First-principles data

Q: What does scalar-relativistic r²SCAN give for an isolated system of one neutral argon atom and one neutral vanadium atom (putative electronic ground state)?
A: The highest occupied orbital energy (0.2 Å apart) is -6.13 eV, the highest occupied orbital energy (0.25 Å apart) is -4.72 eV, the highest occupied orbital energy (0.3 Å apart) is -3.88 eV, the highest occupied orbital energy (0.35 Å apart) is -4.26 eV, the highest occupied orbital energy (0.4 Å apart) is -4.05 eV and the highest occupied orbital energy (0.45 Å apart) is -4.25 eV.

Task: estimate the scalar-relativistic r²SCAN result for an isolated system of one neutral manganese atom and one neutral cobalt atom (putative electronic ground state).
Answer: highest occupied orbital energy (0.25 Å apart) -5.01 eV, highest occupied orbital energy (0.3 Å apart) -4.97 eV, highest occupied orbital energy (0.35 Å apart) -3.71 eV, highest occupied orbital energy (0.4 Å apart) -5.24 eV, highest occupied orbital energy (0.45 Å apart) -5.55 eV and highest occupied orbital energy (0.5 Å apart) -5.21 eV

Q: What does scalar-relativistic r²SCAN give for an isolated system of one neutral silicon atom and one neutral calcium atom (putative electronic ground state)?
A: The highest occupied orbital energy (1.6 Å apart) is -3.44 eV, the highest occupied orbital energy (1.8 Å apart) is -3.24 eV, the highest occupied orbital energy (2 Å apart) is -3.44 eV, the highest occupied orbital energy (2.2 Å apart) is -3.57 eV and the highest occupied orbital energy (2.4 Å apart) is -3.75 eV.

Q: What does scalar-relativistic r²SCAN give for an isolated system of one neutral indium atom and one neutral bismuth atom (putative electronic ground state)?
A: The highest occupied orbital energy (1.5 Å apart) is -6.10 eV, the highest occupied orbital energy (1.6 Å apart) is -5.90 eV, the highest occupied orbital energy (1.8 Å apart) is -5.58 eV, the highest occupied orbital energy (2 Å apart) is -5.30 eV, the highest occupied orbital energy (2.2 Å apart) is -5.00 eV and the highest occupied orbital energy (2.4 Å apart) is -4.75 eV.

Task: estimate the scalar-relativistic r²SCAN result for an isolated pair of neutral Be and Cl atoms (lowest electronic state found).
Answer: highest occupied orbital energy (1.3 Å apart) -4.70 eV, highest occupied orbital energy (1.4 Å apart) -4.83 eV and highest occupied orbital energy (1.5 Å apart) -4.98 eV

Q: What does scalar-relativistic r²SCAN give for an isolated system of one neutral beryllium atom and one neutral cesium atom (putative electronic ground state)?
A: The highest occupied orbital energy (1.5 Å apart) is -3.17 eV, the highest occupied orbital energy (1.6 Å apart) is -3.12 eV, the highest occupied orbital energy (1.8 Å apart) is -2.99 eV, the highest occupied orbital energy (2 Å apart) is -2.83 eV, the highest occupied orbital energy (2.2 Å apart) is -2.58 eV and the highest occupied orbital energy (2.4 Å apart) is -2.29 eV.

Task: estimate the scalar-relativistic r²SCAN result for an isolated system of one neutral sulfur atom and one neutral iridium atom (putative electronic ground state).
Answer: highest occupied orbital energy (0.3 Å apart) -5.61 eV, highest occupied orbital energy (0.35 Å apart) -5.46 eV, highest occupied orbital energy (0.4 Å apart) -5.34 eV, highest occupied orbital energy (0.45 Å apart) -5.47 eV, highest occupied orbital energy (0.5 Å apart) -5.79 eV and highest occupied orbital energy (0.6 Å apart) -6.17 eV

Q: What does scalar-relativistic r²SCAN give for an isolated pair of neutral Mn and Ag atoms (lowest electronic state found)?
A: The highest occupied orbital energy (0.6 Å apart) is -4.24 eV, the highest occupied orbital energy (0.7 Å apart) is -4.12 eV, the highest occupied orbital energy (0.8 Å apart) is -4.28 eV, the highest occupied orbital energy (0.9 Å apart) is -4.38 eV, the highest occupied orbital energy (1 Å apart) is -4.36 eV and the highest occupied orbital energy (1.1 Å apart) is -4.23 eV.

Task: estimate the scalar-relativistic r²SCAN result for an isolated system of one neutral gallium atom and one neutral osmium atom (putative electronic ground state).
Answer: highest occupied orbital energy (0.8 Å apart) -4.98 eV, highest occupied orbital energy (0.9 Å apart) -4.94 eV, highest occupied orbital energy (1 Å apart) -4.89 eV, highest occupied orbital energy (1.1 Å apart) -4.85 eV, highest occupied orbital energy (1.2 Å apart) -4.82 eV and highest occupied orbital energy (1.3 Å apart) -4.56 eV

Q: What does scalar-relativistic r²SCAN give for an isolated system of one neutral magnesium atom and one neutral scandium atom (putative electronic ground state)?
A: The highest occupied orbital energy (1 Å apart) is -2.61 eV, the highest occupied orbital energy (1.1 Å apart) is -2.82 eV, the highest occupied orbital energy (1.2 Å apart) is -2.78 eV, the highest occupied orbital energy (1.3 Å apart) is -2.61 eV, the highest occupied orbital energy (1.4 Å apart) is -2.52 eV and the highest occupied orbital energy (1.5 Å apart) is -2.61 eV.

Task: estimate the scalar-relativistic r²SCAN result for an isolated pair of neutral Ag and Tl atoms (lowest electronic state found).
Answer: highest occupied orbital energy (0.9 Å apart) -6.30 eV, highest occupied orbital energy (1 Å apart) -6.38 eV, highest occupied orbital energy (1.1 Å apart) -5.50 eV, highest occupied orbital energy (1.2 Å apart) -5.57 eV, highest occupied orbital energy (1.3 Å apart) -4.76 eV and highest occupied orbital energy (1.4 Å apart) -4.35 eV

Q: What does scalar-relativistic r²SCAN give for an isolated pair of neutral Ca and As atoms (lowest electronic state found)?
A: The highest occupied orbital energy (0.2 Å apart) is -4.52 eV, the highest occupied orbital energy (0.25 Å apart) is -5.24 eV, the highest occupied orbital energy (0.3 Å apart) is -4.93 eV, the highest occupied orbital energy (0.35 Å apart) is -4.68 eV, the highest occupied orbital energy (0.4 Å apart) is -4.95 eV and the highest occupied orbital energy (0.45 Å apart) is -4.38 eV.